tungsten (110) surface with an ordered (2×1) oxygen adlayer in three-fold hollows at half-monolayer coverage, reaction MoO2Cl2 → MoOCl2* + O*, 1.13 nm² surface unit cell | r2SCAN+rVV10 (remark: not checked against measurements; the path was followed in a higher electronic state) | reaction energy with the products still adsorbed, referenced to the separated reactants -2.69 eV
hydroxylated hexagonal La2O3(0001), with 10.0 OH per nm², reaction O-H* + Hf(NMe2)4 → O-Hf(NMe2)3* + HNMe2 (Hf(NMe2)4 = tetrakis(dimethylamido)hafnium), 1.20 nm² cell | r2SCAN+rVV10 (remark: not checked against measurements; other bonds change too; the slab has a lower form; the surface has many forms, and lower ones may exist) | reaction energy with the products still adsorbed, referenced to the separated reactants -2.34 eV | net reaction energy with reactants and products at infinite separation -2.01 eV | by-product desorption energy 0.33 eV
bare (100) face of TiN, reaction [C4H9S]* + InMe3 → Me* + [C4H9S]InMe2 (InMe3 = trimethylindium) at a full inhibitor layer of butanethiol (bound by BuSH → C4H9S* + ½ H2; 5.6 per nm²), 1.78 nm² surface unit cell | rev-vdW-DF2//r2SCAN+rVV10 (remark: not checked against measurements; from a constrained structure, not a true saddle; the constraint may raise the top; the reference layer relaxed to a lower form) | saddle-point energy relative to the isolated reactants 1.88 eV
amorphous HfO2 with 6.7 OH per nm², reaction [C7H8N]* + HfCl4 → Cl* + [C7H8N]HfCl3 at a full inhibitor layer of p-toluidine (bound by toluidine + OH* → C7H8N* + H2O; 4.2 per nm²), 1.19 nm² cell, gas at 10 Pa | transition-state theory on rev-vdW-DF2//r2SCAN+rVV10 (remark: not checked against measurements; an unconfirmed saddle; one patch of a glass that a learned potential made; with estimated vibrations) | Arrhenius Ea of the reaction from the adsorbed state at 250 °C 1.29 eV | log10 k_fwd (k_fwd in s⁻¹, adsorbed reactant) at 250 °C -1.4 | log10 kr (reverse reaction, kr in s⁻¹) at 250 °C 3.0 | log10 of the reactive sticking coefficient at 250 °C -15.6
bare Cu(111), reaction Rh(acac)3 → C15H20O6Rh* + H* (by C-H scission; Rh(acac)3 = tris(acetylacetonato)rhodium), 1.48 nm² cell | rev-vdW-DF2//r2SCAN+rVV10 (remark: not checked against measurements) | reaction energy with the products still adsorbed, referenced to the separated reactants -0.31 eV
non-crystalline SiO₂ with 4.1 surface OH groups per square nanometer, reaction [C6H5O]* + MoCl5 → Cl* + [C6H5O]MoCl4 at a full inhibitor layer of phenol (bound by phenol + OH* → C6H5O* + H2O; 4.1 per nm²), surface cell area 1.45 nm², p = 10 Pa | transition-state theory on rev-vdW-DF2//r2SCAN+rVV10 (remark: not checked against measurements; one patch of a glass that a learned potential made; the slab has a lower form; with estimated vibrations) | log₁₀ of the net reaction rate per surface site (s⁻¹) at 250 °C, side reactions ignored -21.8 | log₁₀ of the net reaction rate per surface site (s⁻¹) at 400 °C, side reactions ignored -17.1 | log₁₀ of the net reaction rate per surface site (s⁻¹) at 550 °C, side reactions ignored -14.0
non-crystalline Al₂O₃ with 7.2 surface OH groups per square nanometer, H2O adsorbed on a full inhibitor layer of acetylacetone (enol) (bound by Hacac + OH* → C5H7O2* + H2O; 3.6 per nm²), 1.11 nm² surface unit cell | transition-state theory on rev-vdW-DF2//r2SCAN+rVV10 (remark: r2SCAN+rVV10 missed its lab check on layers' densities and losses; one patch of a glass that a learned potential made; the slab has a lower form) | Arrhenius parameter Ea of molecular desorption at 250 °C 0.70 eV | log10 of the rate coefficient for molecular desorption in s⁻¹ at 150 °C 7.9 | log10 of the rate coefficient for molecular desorption in s⁻¹ at 250 °C 9.5 | log10 of the rate coefficient for molecular desorption in s⁻¹ at 350 °C 10.5 | log10 of the rate coefficient for molecular desorption in s⁻¹ at 450 °C 11.3
bare Ru(0001), reaction Ru(EtCp)2 → C14H17Ru* + H* (by C-H scission; Ru(EtCp)2 = bis(ethylcyclopentadienyl)ruthenium) at a full inhibitor layer of 1,3-diisopropylimidazol-2-ylidene (bound by IiPr → C9H15N2* + ½ H2; 1.9 per nm²), less one molecule per cell,, 1.57 nm² cell, gas at 10 Pa | transition-state theory on optB88-vdW//r2SCAN+rVV10 (remark: not checked against measurements; assumes that the H is carried off; with estimated vibrations) | log₁₀ of the net reaction rate per surface site (s⁻¹) at 150 °C, side reactions ignored 4.2 | log₁₀ of the net reaction rate per surface site (s⁻¹) at 250 °C, side reactions ignored 4.1 | log₁₀ of the net reaction rate per surface site (s⁻¹) at 350 °C, side reactions ignored 4.1
Mo (110), bare, reaction MoF6 → MoF5* + F* at a full inhibitor layer of 3-hexyne (bound by hexyne → C6H9* + ½ H2; 3.3 per nm²), surface cell area 1.54 nm², p = 10 Pa | transition-state theory on optB88-vdW//r2SCAN+rVV10 (remark: not checked against measurements; from a constrained structure, not a true saddle; the rate leaves out the wait in a deeper state, so may be far too fast; the top may be a constrained point on the way into the layer; with estimated vibrations) | log10 kr (reverse reaction, kr in s⁻¹) at 400 °C 2.7
non-crystalline Si₃N₄ with 4.3 surface NH₂ and 4.3 surface NH per square nanometer, reaction Ru(cymene)(chd) → Ru(cymene)* + chd (Ru(cymene)(chd) = (1,3-cyclohexadiene)(p-cymene)ruthenium), surface cell area 1.16 nm², p = 10 Pa | transition-state theory on r2SCAN+rVV10 (remark: this method missed its lab check on sticking probabilities; a lower path may exist; its edge-sharing tetrahedra may be unusually reactive; one patch of a glass that a learned potential made; the slab has a lower form) | log₁₀ of the Arrhenius prefactor for the surface reaction starting from the adsorbed state, in s⁻¹, at 250 °C 12.5 | log10 k_fwd (k_fwd in s⁻¹, adsorbed reactant) at 250 °C -16.4
amorphous WO₃ with an OH density of 4.1 nm⁻², as a model of native W oxide, tetrakis(dimethylamido)hafnium adsorbed on a full inhibitor layer of butylphosphonic acid (bound by BuPO3H2 + OH* → PC4H10O3* + H2O; 1.4 per nm²), less one molecule per cell,, 1.46 nm² surface unit cell | transition-state theory on HSE06-D3(BJ)//r2SCAN+rVV10 (remark: not checked against measurements; one patch of a glass that a learned potential made; with estimated vibrations) | Arrhenius parameter Ea of molecular desorption at 250 °C 1.16 eV | log10 of the rate coefficient for molecular desorption in s⁻¹ at 150 °C 8.8 | log10 of the rate coefficient for molecular desorption in s⁻¹ at 250 °C 11.5
(0001) facet of wurtzite-type ZnO bearing 5.6 bridging hydroxyl (OH) groups per square nanometer, MoCl5 adsorbed on a full inhibitor layer of aniline (bound by aniline + OH* → C6H6N* + H2O; 4.9 per nm²), less one molecule per cell,, 1.44 nm² surface unit cell | rev-vdW-DF2//r2SCAN+rVV10 (remark: not checked against measurements; the adsorbed precursor is ionized, so this holds only at about one per cell; the polar slab has an unscreened field) | ΔE_ads for the molecularly adsorbed state (negative = stable) -0.83 eV